{"compound": "initially clean Al(111) after adsorption of 10.9 Br atoms per nm²", "system": "removal of one surface atom as AlBr3(g), A = 0.83 nm² per surface cell", "method": "rev-vdW-DF2//r2SCAN+rVV10", "remark": "not checked against measurements; a rebuilt layer, which a real surface needn't reach; an upper bound", "removal energy (at the easiest site found, with any ligands taken from the surface) [eV]": 0.87}
{"compound": "reorganized form of the bare monoclinic HfO2 (001) facet after HF adsorption to a coverage of 5.7 nm⁻²", "system": "removal of one surface atom as H2O(g), A = 1.05 nm² per surface cell", "method": "HSE06//r2SCAN+rVV10", "remark": "not checked against measurements; a rebuilt layer, which a real surface needn't reach; an upper bound", "removal energy (at the easiest site found, with any ligands taken from the surface) [eV]": 1.44}
{"compound": "InGaZnO4 (amorphous, OH-terminated, rearranged) with Br substituted for OH at an areal density of 6.9 nm⁻²", "system": "removal of one surface atom as ZnBr2(g), A = 1.16 nm² per surface cell", "method": "HSE06//r2SCAN+rVV10", "remark": "not checked against measurements; a rebuilt layer, which a real surface needn't reach; an upper bound; one patch of a glass that a learned potential made", "removal energy (at the easiest site found, with any ligands taken from the surface) [eV]": 1.54}
{"compound": "Br-exchanged Si(111):H (one H per top Si atom) with 5.2 H per nm² converted to Br", "system": "removal of one surface atom as SiBr(g), A = 1.15 nm² per surface cell", "method": "r2SCAN+rVV10", "remark": "not checked against measurements; an upper bound", "removal energy (at the easiest site found, with any ligands taken from the surface) [eV]": 6.32}
{"compound": "4H-SiC(0001), with one H on each top Si atom, after adsorbing 8.1 H per nm²", "system": "removal of one surface atom as SiH3(g), A = 0.98 nm² per surface cell", "method": "HSE06//r2SCAN+rVV10", "remark": "not checked against measurements; a rebuilt layer, which a real surface needn't reach; an upper bound; on the hexagonally stacked one of this polytype's two terraces", "removal energy (at the easiest site found, with any ligands taken from the surface) [eV]": 3.11}
{"compound": "initially clean Cu(100) after adsorption of 23.7 O atoms per nm²", "system": "removal of one surface atom as Cu(g), A = 1.01 nm² per surface cell", "method": "rev-vdW-DF2//r2SCAN+rVV10", "remark": "not checked against measurements; a rebuilt layer, which a real surface needn't reach; an upper bound; its electronic state is in doubt; r2SCAN+rVV10's magnetism here may be an artefact", "removal energy (at the easiest site found, with any ligands taken from the surface) [eV]": 3.94}
{"compound": "MoS2 monolayer after replacement of 0.7 S/nm² with 2 O per S", "system": "removal of one surface atom as SO2(g), A = 1.40 nm² per surface cell", "method": "r2SCAN+rVV10", "remark": "not checked against measurements; an upper bound", "removal energy (at the easiest site found, with any ligands taken from the surface) [eV]": 5.14}
{"compound": "initially bare β-Si3N4(10-10), after adsorbing 6.8 HCl per nm²", "system": "removal of one surface atom as SiCl4(g), 1.32 nm² cell", "method": "RPBE//r2SCAN+rVV10", "remark": "not checked against measurements; a rebuilt layer, which a real surface needn't reach; an upper bound", "removal energy (at the easiest site found, with any ligands taken from the surface) [eV]": 1.26}